DFT results

- disordered RuO2 layer on Ru(0001), with 3.8 OH per nm² (a model of ruthenium's native oxide) versus amorphous SiO2 with 4.1 OH per nm², initial uptake of HfCl4 after the inhibitor bis(dimethylamino)dimethylsilane (100 Pa; a full layer wherever it stays), precursor at 10 Pa: transition-state theory on r²SCAN+rVV10 (no better than guessing on published processes) (remark: this method missed its lab check on sticking probabilities; first steps on ideal surfaces, not a film's selectivity; one patch of a glass that a learned potential made; the slab has a lower form; this approach missed its lab check on selectivity; uptake on SiO2 is rough; uptake on oxidised Ru is rough) log10 of the uptake rate on oxidised Ru over that on SiO2 at 150 °C 0.0